Calculated properties

Task: estimate the r2SCAN+rVV10 result for a surface Ti atom (bonded to 5 N, and to B of the adsorbate; level with the adsorbate-free surface's top heavy atom) beside the adsorbed product of the step B2H6 → H* + B2H5* (B2H6 dissociates at its B-H bond) on clean TiN(100) surface (coverage 0.86 per nm²) (remark: the product may have lower forms).
Answer: shortest bond length Ti-N 2.12 Å, longest bond length Ti-N 2.17 Å and bond length Ti-B (to the adsorbate) 2.32 Å